Task: estimate the r2SCAN result for Y3CuSiS7 (P63).
Answer: formation energy -1.77 eV/atom

Task: estimate the r2SCAN result for Sr3La5Al4Hf4O24 (R3).
Answer: formation energy -3.57 eV/atom

Task: estimate the r2SCAN+rVV10 result for SrMgIr (P4/nmm).
Answer: formation energy -0.23 eV/atom

Q: What does r2SCAN give for CaNiSi (Pnma)?
A: The formation energy is -0.51 eV/atom.

Task: estimate the r2SCAN result for Sr2Hf7C7O2 (I4/mmm).
Answer: formation energy -1.38 eV/atom

Q: What does PBEsol give for Mo2Pd (P2_1/m)?
A: The formation energy is 0.00 eV/atom.

Q: What does r2SCAN give for Ni5Pt3 (P3m1)?
A: The formation energy is -0.06 eV/atom.

Task: estimate the r2SCAN result for ordered RhIn0.5Ga0.5 (Fm-3m).
Answer: formation energy -0.56 eV/atom

Q: What does r2SCAN give for NaSr4GeSe4 (P-4) (non-spin-polarized)?
A: The formation energy is -1.89 eV/atom.

Q: What does r2SCAN give for CoRuPd (R-3m)?
A: The formation energy is 0.18 eV/atom.

Q: What does r2SCAN give for CaPb2O2Br2 (C2/m)?
A: The formation energy is -1.79 eV/atom.

Task: estimate the HSE06 result for NiSnTeO6 (P-31c).
Answer: formation energy -1.30 eV/atom

Task: estimate the r2SCAN+rVV10 result for CdBeSiS4 (I-4).
Answer: formation energy -0.89 eV/atom

Q: What does r2SCAN give for NaPbBi7Si6O24 (P3)?
A: The formation energy is -2.13 eV/atom.

Task: estimate the r2SCAN+rVV10 result for Ag3InF6 (P-31c).
Answer: formation energy -1.80 eV/atom

Task: estimate the r2SCAN result for LiBa3TeF5 (P4/nmm).
Answer: formation energy -3.54 eV/atom

Task: estimate the r2SCAN result for CeTh6HfO16 (C2) (no spin).
Answer: formation energy -4.04 eV/atom

Task: estimate the r2SCAN result for Ir3Al3Ge4 (Im-3m).
Answer: formation energy -0.49 eV/atom

Q: What does r2SCAN+rVV10 give for Cs4PtSn9 (I4mm)?
A: The formation energy is -0.33 eV/atom.

Q: What does r2SCAN give for AgUVO6 (P21/c)?
A: The formation energy is -2.48 eV/atom.

Task: estimate the r2SCAN result for Ho5Sc3Ir2Al2 (F-43m).
Answer: formation energy -0.60 eV/atom

Q: What does r2SCAN+U+rVV10 give for TiWO2(PO4)2 (P4/n)?
A: The formation energy is -2.57 eV/atom.

Q: What does r2SCAN give for Mo13C10 (Imm2) (no spin)?
A: The formation energy is -0.03 eV/atom.

Q: What does r2SCAN give for Pt3AgSn4 (P-3m1)?
A: The formation energy is -0.42 eV/atom.